Simulation summary

At the MACE-MPA-0 (machine-learned potential) level, Y2Sc3N5 in C2/m (+1.6% uniaxial strain along [100]) shows an energy relative to the unstrained cell of 3.796 meV/atom and a uniaxial stress, positive in tension of 5.899 GPa.
At the PET-OMat-S (machine-learned potential) level, cubic SrTiO3 in Pm-3m (-0.8% biaxial strain in the (001) plane) shows an energy relative to the unstrained cell of 1.764 meV/atom and a mean in-plane stress, positive in tension of -2.904 GPa.
At the DFT (PBE) level, lead zirconate in No. 99 ((100) biaxial strain, ε = -1.5%) shows an energy relative to the unstrained cell of 5.201 meV/atom and a mean in-plane stress, positive in tension of -3.602 GPa.
According to DFT (PBEsol), wurtzite BeTe in P63mc (-2.25% biaxial strain in the (0001) plane) has an energy relative to the unstrained cell of 10.75 meV/atom and a mean in-plane stress, positive in tension of -3.623 GPa.